{"formula": "LiCr2F6", "sg": "P42/mnm", "xc": "DFT (r2SCAN)", "average volume per atom [A^3/atom]": 11}
{"formula": "ThSnI6", "sg": "P-31c, #163", "xc": "r2SCAN+rVV10", "crystallographic density Dx [g/cm^3]": 5.32, "decomposition energy ΔEd (compound minus competing phases) [meV per atom]": 39, "E_coh [eV atom⁻¹]": 3.35}
{"formula": "CoMnO3(OH)", "sg": "Pm, #6", "xc": "r2SCAN+U", "incompressibility [GPa]": 195}
{"formula": "Sr2NI", "sg": "R-3m, #166", "xc": "hybrid DFT (HSE06)", "calculated bandgap energy [eV]": 2.8}
{"formula": "BaRuP", "sg": "P4/nmm, #129", "xc": "isotropic Eliashberg theory in PBEsol", "isotropic Eliashberg Tc [K]": 0.0}
{"formula": "MnBO3", "sg": "R-3, #148", "xc": "r2SCAN+U+rVV10", "crystallographic density Dx [g/cm^3]": 4.16, "decomposition energy ΔEd (compound minus competing phases) [meV per atom]": 14}
{"formula": "Lu2CuRuO6", "sg": "P21/c, #14", "xc": "DFT (r2SCAN)", "ΔHf [eV atom⁻¹]": -2.4}
{"formula": "Li2La2Ti3O10", "sg": "I4/mmm", "experimental value": "band gap 3.64 eV (powder)", "xc": "r2SCAN+U", "calculated Eg (direct) [eV]": 2.90}